HSE12s+SOC gives PtGe<sub>2</sub> [Fm-3m, no. 225] (at the lattice parameters of PtSn<sub>2</sub>) (remark: without LO-TO splitting) a highest zone-center phonon of 88 cm-1.